DFT results

Compound	Symmetry	Case	Theory	Remark	Result
gaseous NiHBr	-	name: bromohydridonickel	ωB97M-V//ωB97X-D3(BJ)	not checked against measurements	vertical IP 10.30 eV; adiabatic ionisation potential (AIP) for forming the rearranged cation 8.16 eV; E(neutral) − E(anion) with both at the neutral equilibrium geometry 2.38 eV; adiabatic electron affinity 2.61 eV; E(neutral) − E(anion) at the anion's equilibrium geometry 2.71 eV
β-phase Si3N4(0001) with 6.0 nm⁻² NH2 and 6.0 nm⁻² NH, with 2.0 nm⁻² NH2 exchanged for Br	-	reaction NH2(surface) + 1/2 Br2(g) → Br(surface) + 1/2 N2(g) + H2(g), in-plane supercell area: 1.50 nm2	r2SCAN+rVV10	not checked against measurements	mean energy of reaction for building up this coverage from zero 0.03 eV
gas-phase reaction BCl3 + NH3 → BCl2NH2 + HCl	-	-	ωB97X-D3(BJ)	-	r(B–N) for the bond formed in the first product 1.39 Å; MBO(B–N) for the new bond in the first product 1.57; q_B (Hirshfeld, product 1) 0.17 e; H-Cl bond length in the second product (bond formed by the reaction) 1.28 Å; BO_Mayer(H–Cl) of the new bond in product 2 0.99
the reaction H2* + Cl* → HCl* + H* on N/Ti-terminated TiN(100)	-	-	rev-vdW-DF2	this method missed its lab check; freeing the products takes more than this barrier; a reactant or product has no intact minimum	Ea relative to separately adsorbed reactants 1.78 eV
rhombohedral VI3	R-3	-	r2SCAN+rVV10//rev-vdW-DF2	not checked against measurements; open d shells are described poorly without a U	free energy of formation at 200 °C from solid vanadium and I2 gas at 1 bar, with harmonic phonons -0.707 eV per atom; free energy of formation at 300 °C from solid vanadium and I2 gas at 1 bar, with harmonic phonons -0.648 eV per atom; free energy of formation at 400 °C from solid vanadium and I2 gas at 1 bar, with harmonic phonons -0.590 eV per atom
one N atom replacing one O atom in amorphous Ga-Zn oxide (Ga:Zn atomic ratio 1:1)	-	where the host O had bonds of 1.91 Å to Ga and 1.98, 2.00 and 2.02 Å to Zn, Fermi level at the bottom of the conduction band, with respect to 1/2 N2 and 1/2 O2	HSE06 (relaxed in HSE06)	a learned potential made the glass; not checked against measurements, and a related check on crystals missed; one site in one model	ΔEf (charge +1) 5.60 eV; ΔEf (charge 0) 4.87 eV; ΔEf (charge -1) 3.80 eV
MgGa2	P63/mmc	r2SCAN structure	r2SCAN + spin-orbit coupling	-	areal ballistic conductance for transport normal to the (0001) plane 0.354 ×10¹⁵ S/m²; areal ballistic conductance for transport normal to the (10-10) plane 0.449 ×10¹⁵ S/m²; areal ballistic conductance for transport normal to the (11-20) plane 0.464 ×10¹⁵ S/m²; areal ballistic conductance for transport normal to the (10-11) plane 0.440 ×10¹⁵ S/m²
a-HfO2 with an OH site density of 6.7 sites/nm²	-	reaction [CH3S]* + Hf(NMe2)4 → NMe2* + [CH3S]Hf(NMe2)3 (Hf(NMe2)4 = tetrakis(dimethylamido)hafnium) at a full inhibitor layer of methanethiol (bound by MeSH + OH* → CH3S* + H2O; 3.3 per nm²), less one molecule per cell,, at a gas pressure of 10 Pa, in a 1.19 nm² simulation cell	transition-state theory on HSE06-D3(BJ)//r2SCAN+rVV10	not checked against measurements; from a constrained structure, not a true saddle; one patch of a glass that a learned potential made; the products lie above the transition state; with estimated vibrations	log k (base 10, k in s⁻¹) for the surface reaction from the adsorbed state at 250 °C 5.5
wurtzite AlN	P63mc	Si on Al's site next to a vacancy of N, charge 0	r²SCAN	such values missed their lab check, which had only other elements	initial-state Al 2p core-level binding energy shift relative to the pristine crystal for an atom 2.2 Å from the defect center 0.50 eV; ΔEB(Al 2p) relative to the perfect crystal (initial state, mean of 2 atoms 2.4 Å from the defect centre) 0.27 eV; ΔEB(Al 2p) relative to the perfect crystal (initial state, mean of 3 atoms 3.2 Å from the defect centre) 0.17 eV; initial-state Al 2p core-level binding energy shift relative to the pristine crystal for an atom 4.0 Å from the defect center -0.10 eV
amorphous InGaZnO4 (cooled at 270 K/ps)	-	O atom (bonded to 2 In and 1 Zn; 3.92 Å from the defect) at interstitial H (charge -1; as a hydroxyl; nearest metals Ga at 2.3 Å, Ga at 2.3 Å, Zn at 2.4 Å, Zn at 2.5 Å and In at 3.2 Å)	HSE06 on r2SCAN geometries	such values missed their lab check; a learned potential made the glass; metals trap two of the electrons, and in HSE06 such forms are almost never as stable as charge +1; includes a lasting rearrangement of the glass	nuclear quadrupole coupling constant C_Q of ¹⁷O -3.41 MHz
amorphous In-Ga oxide (In:Ga = 2:1)	-	O atom (neighbours Ga at 1.87 Å (which has 4 O), Ga at 1.88 Å (3 O), Ga at 2.10 Å (6 O); 2.67 Å from the defect) at an O vacancy (charge +1; the missing O was bonded to 2 In and 2 Ga; nearest metals Ga at 1.8 Å, In at 2.5 Å, Ga at 2.6 Å, In at 2.8 Å and Ga at 3.4 Å)	LAK on r2SCAN geometries	not checked against measurements; a learned potential made the glass; it may ionize in a larger cell; this form is never the stable one in HSE06	one-third of the trace of the ¹⁷O hyperfine tensor -87.0 MHz; ¹⁷O hyperfine tensor eigenvalue closest to zero -75.0 MHz; ¹⁷O HFC tensor principal value of intermediate magnitude -75.0 MHz; principal ¹⁷O hyperfine coupling constant of largest magnitude -110 MHz
single Nb atom on freestanding 1H-phase MoS2 monolayer with both S atoms removed from each of two neighbouring columns	-	-	HSE06+rVV10 on r2SCAN+rVV10 geometries	the same calculation in r2SCAN+rVV10 missed its lab check	relative energy of the permeation transition state (reference: isolated atom) -4.56 eV; energy change from an adatom on the pristine sheet to the transition state for crossing the sheet -1.88 eV
the gas-phase reaction Mo(C6H6)(CO)3 → Mo(CO)3 + C6H6	-	-	a collision-limit estimate on r2SCAN-D4//PBE0-D3(BJ) with Lindemann falloff	not checked against measurements	common logarithm of an upper bound to k in s⁻¹ at 300 °C, N2 bath gas at 100 Pa -3.5
(001) surface of CuCl2	-	reaction Cu(CH3)2* → Cu vacancy + Cu(CH3)2(g) at a top Cu atom (originally bonded to 4 Cl), in-plane supercell area: 1.67 nm2	HSE06-D3(BJ)//r2SCAN+rVV10	not checked against measurements; a lower magnetic state may exist; a state may be metastable; an electron also moves, which the equation doesn't show; its electronic state is in doubt	etch product desorption energy 2.93 eV
H-covered 4H-SiC(000-1) surface with steps one bilayer high	-	reaction SiH4(g) + H* → SiH3* + H2(g) (exchange with a surface group; the molecule's Si atom gives one of its own H atoms to the leaving group, and takes the surface's) at a surface Si atom at a step's edge, 2.62 nm² simulation cell	transition-state theory on ωB97M-V//r2SCAN+rVV10 with a CCSD(T) cluster correction	not checked against measurements	decadic logarithm of the rate per available site in 1/s, from the gas phase over the barrier, at 1 Torr and 1100 °C -2.8; decadic logarithm of the rate per available site in 1/s, from the gas phase over the barrier, at 1 Torr and 1350 °C -1.4; decadic logarithm of the rate per available site in 1/s, from the gas phase over the barrier, at 1 Torr and 1600 °C -0.4
sandwich of non-crystalline Al2O3 between TaN(001) slabs (oxygen content raised by 4.8 atoms per nm²)	-	O atom (bonded to 3 Al at 1.74 to 1.84 Å; 4.3 Å into the amorphous Al2O3 from the electrode's outer plane) in a stack	PBEsol ΔSCF on r2SCAN geometries	atoms' shifts narrowly missed their lab check; one small model of the interface; the stack has a lower, rebuilt form; the oxide's binding energies are probably too high	Fermi-level-referenced O 1s binding energy (calibrated with one measured line) 531.50 eV